Calculated properties

Formula, Symmetry, Method, Reflectance (450 nm) [%], Reflectance (550 nm) [%], Reflectance (633 nm) [%], Reflectance (650 nm) [%]
SrLa4Au5, P4/mmm, r2SCAN meta-GGA, 41, 66, 60, 58
As2 Ga1 Nb5, "I4/mcm, no. 140", r2SCAN meta-GGA, 53, 56, 57, 58
Mg1 Nb2 Pd9, "P4/mmm, no. 123", r2SCAN meta-GGA, 60, 65, 64, 64
Au3 In4 Sr2 Zn1, "P-4m2, no. 115", r2SCAN meta-GGA, 51, 70, 70, 69
La3 S7 Sc2, "C2/m, no. 12", r2SCAN meta-GGA, 25, 20, 17, 17
Ga1 Mg1 Zn14, "Amm2, no. 38", r2SCAN meta-GGA, 85, 83, 81, 81
Cu1 Sn4 Sr1, "P21/m, no. 11", r2SCAN meta-GGA, 69, 69, 70, 70
Hf3 N8 Zr5, "R-3m, no. 166", r2SCAN meta-GGA, 82, 92, 94, 95
Hf2 In1 Zr1, "I4/mmm, no. 139", r2SCAN meta-GGA, 51, 57, 53, 52
NdRe2, P63/mmc, r2SCAN meta-GGA, 58, 62, 63, 63
ScHfRhGa, P4mm, r2SCAN meta-GGA, 48, 50, 52, 53
cubic antiperovskite Ca3AuN, -, r2SCAN meta-GGA, 29, 12, 21, 25
HfIr6Si4, P-6m2, r2SCAN meta-GGA, 44, 49, 50, 50
Ti6WGa5, C2/m, r2SCAN meta-GGA, 50, 53, 56, 56
Ni8 Sc3 Ti1, "R3m, no. 160", r2SCAN meta-GGA, 55, 64, 72, 74
La2 Rh1 Te1, "R-3m, no. 166", r2SCAN+rVV10, 47, 41, 34, 32
La2 N1 Te1, "P4/nmm, no. 129", r2SCAN+rVV10, 24, 17, 14, 14
Hf6 In1 Zn5, "Immm, no. 71", r2SCAN meta-GGA, 52, 51, 54, 54
Ag2Te2O7, Imma, r2SCAN meta-GGA, 15, 15, 14, 14
Cu1 Ga5 Ir1 La1, "Imm2, no. 44", r2SCAN meta-GGA, 54, 56, 57, 57
Al2 Au5 Sr1, "Immm, no. 71", r2SCAN meta-GGA, 70, 74, 74, 74
Al9 Ru5 Y2, "I4/mmm, no. 139", r2SCAN meta-GGA, 44, 47, 50, 50
Ag1 In2 Zn2, "P4/mbm, no. 127", r2SCAN meta-GGA, 86, 84, 85, 86
Ba1 Ir2 Si2 Sr1, "P4mm, no. 99", r2SCAN+rVV10, 31, 41, 43, 46
Ca3RhIn3Sn2, P-62m, r2SCAN meta-GGA, 45, 56, 56, 56
Ag1 Cu3 Ga4 La2, "P-4m2, no. 115", r2SCAN meta-GGA, 50, 56, 59, 61
RhBi2, P21/c, r2SCAN meta-GGA, 60, 57, 56, 55
Au1 Na1 Sn1 Te2, "P2/c, no. 13", r2SCAN+rVV10, 44, 40, 39, 38
Pd9 Sr2 Y1, "R-3m, no. 166", r2SCAN meta-GGA, 51, 56, 59, 60
Ag1 Sb2 Sr2, "C2/m, no. 12", r2SCAN+rVV10, 42, 45, 44, 43
Ba1 Sr1 Zn10, "Pmmm, no. 47", r2SCAN meta-GGA, 70, 67, 62, 62
B1 Cu1 La2 Pt6, "R-3m, no. 166", r2SCAN meta-GGA, 48, 56, 56, 55